DFT results

| formula | symmetry | case | method | remark | result |
|---|---|---|---|---|---|
| TaNb2MoP4 | P3m1, trigonal | - | DFT-HSE06 | - | cell volume per atom 15 Å^3/atom |
| Ba2ScAsO6 | Fm-3m, cubic | - | DFT-PBEsol | doubtful: two programs disagree under PBEsol | lattice thermal conductivity at 300 K, averaged over x, y and z 8.496 W m⁻¹ K⁻¹; mean phonon thermal conductivity κ_ph at 300 K, excluding phonon-isotope scattering 8.536 W m⁻¹ K⁻¹ |
| VO2 | Fm-3m, cubic | fixed CrO2 cell | DFT-r2SCAN | - | magnetic moment 0.3 μ_B/atom |
| Ti5Cr | P4/mmm, tetragonal | - | PET-OMat-S (machine-learned potential) | - | arithmetic mean of the Voigt and Reuss shear moduli 13.34 GPa; polycrystalline Young's modulus (Hill) 38.36 GPa; elastic tensor component C11 161.0 GPa; elastic tensor component C12 73.19 GPa; elastic tensor component C13 85.15 GPa; elastic tensor component C33 124.2 GPa |
| B2 TiAl | - | - | TPSS | - | density of states N(E) averaged over approximately E_F ± 0.2 eV 1.080 states/eV per atom; Fermi velocity averaged over the Fermi surface 2.830 10⁵ m/s |
| Cs2K2Mg4Bi3Sb | I4mm, tetragonal | - | DFT-r2SCAN | - | minimum optical phonon frequency ω_min at the Γ point (imaginary modes negative) 51.68 cm-1 |
| HfSn3Zr4N2 | Fmmm, orthorhombic | - | HSE03 | - | density of states N(E) averaged over approximately E_F ± 0.2 eV 0.616 states/eV per atom |
| BaBiSe3 | C2/m, monoclinic | - | DFT-PBEsol | - | transverse elastic wave velocity in the polycrystal 1.464 km s⁻¹; Debye temperature Θ_D from the average sound velocity 151.9 K |